At the r2SCAN+rVV10 with HSE06 band edges level, Fm-3m NaF(100) on C2/m Sc2Si2O7(110) shows a ΔE_v (film relative to the substrate) of -1.83 eV and a ΔE_c (film relative to the substrate) of 0.619 eV.

At the r2SCAN+rVV10 with HSE06 band edges level, Fm-3m CaO(100) on I4/mmm Na2HgO2(001) shows a ΔE_v (film relative to the substrate) of 0.698 eV and a ΔE_c (film relative to the substrate) of 3.22 eV.

At the r2SCAN+rVV10 with HSE06 band edges level, a ZrO2(101) [P42/nmc]/BN(0001) [P63/mmc] junction shows a ΔE_v (film relative to the substrate) of -1.78 eV and a ΔE_c (film relative to the substrate) of -1.61 eV.

According to r2SCAN+rVV10 with HSE06 band edges, a NaI(100) [Fm-3m]/ScNiBi(100) [F-43m] junction has a ΔE_v (film relative to the substrate) of -3.96 eV and a ΔE_c (film relative to the substrate) of 0.306 eV.

According to r2SCAN+rVV10 with HSE06 band edges, a GdAlO3(001) [Pnma]/BiAlO3(11-20) [R3c] junction (remark: 4f levels left out) has a ΔE_v (film relative to the substrate) of -0.360 eV and a ΔE_c (film relative to the substrate) of 2.80 eV.

According to r2SCAN+rVV10 with HSE06 band edges, P21/m ZrS3(001) on Cmc21 Zn2PN3(100) has a ΔE_v (film relative to the substrate) of -1.00 eV and a ΔE_c (film relative to the substrate) of -3.25 eV.

According to r2SCAN+rVV10 with HSE06 band edges, a V2O5(001) [P21/m]/SnF3(111) [Fm-3m] junction has a ΔE_v (film relative to the substrate) of -2.03 eV and a ΔE_c (film relative to the substrate) of -3.17 eV.

At the r2SCAN+rVV10 with HSE06 band edges level, a NaInSe2(10-11) [R-3m]/RbTmS2(0001) [R-3m] junction (remark: 4f levels left out) shows a ΔE_v (film relative to the substrate) of -0.806 eV and a ΔE_c (film relative to the substrate) of -2.21 eV.